formula & symmetry & case & functional & remark & result \\
\hline
4H-carborundum & - & N interstitial (N$_\text{i}$), 4H polytype, charge +1, C1 but nearly Cs symmetry, atom: the defect's N, with 1 C and 2 Si as neighbours & r2SCAN & - & on-site force constant (stiffest axis, with all other atoms held) 57.3 eV/Å²; on-site force constant (middle axis, with all other atoms held) 30.3 eV/Å²; on-site force constant (softest axis, with all other atoms held) 4.74 eV/Å² \\
beta-gallium sesquioxide & - & O–O defect pair (O$_\text{i}$–O$_\text{i}$), charge -2, Ci symmetry, atom: the other of the defect's two O, with 1 O and 2 Ga as neighbours & r2SCAN & - & on-site force constant (stiffest axis, with all other atoms held) 38.5 eV/Å²; on-site force constant (middle axis, with all other atoms held) 22.4 eV/Å²; on-site force constant (softest axis, with all other atoms held) 4.46 eV/Å² \\
alpha-quartz silicon(IV) oxide & P3$_{2}$21 & Li–C defect pair (Li$_\text{i}$–C$_\text{O}$), charge 0, C1 symmetry, atom: the defect's C, with 3 Si as neighbours & r2SCAN & further local modes may be missing & on-site force constant (stiffest axis, with all other atoms held) 35.5 eV/Å²; on-site force constant (middle axis, with all other atoms held) 29.4 eV/Å²; on-site force constant (softest axis, with all other atoms held) 9.06 eV/Å² \\
m-hafnium(IV) oxide & - & H–F defect pair (H$_\text{i}$–F$_\text{i}$), charge +1, C1 symmetry, atom: the defect's F, with 6 O and 3 Hf as neighbours & r2SCAN & - & on-site force constant (stiffest axis, with all other atoms held) 10.7 eV/Å²; on-site force constant (middle axis, with all other atoms held) 9.94 eV/Å²; on-site force constant (softest axis, with all other atoms held) 3.85 eV/Å² \\
diamond cubic elemental silicon & - & H–Bi defect pair (H$_\text{i}$–Bi$_\text{Si}$), charge 0, C3v symmetry, atom: the defect's H, with 1 Si as neighbours & r2SCAN & - & on-site force constant (stiffest axis, with all other atoms held) 12.1 eV/Å²; on-site force constant (middle axis, with all other atoms held) 2.34 eV/Å²; on-site force constant (softest axis, with all other atoms held) 2.32 eV/Å²; harmonic zero-point energy with H less that with D 61 meV \\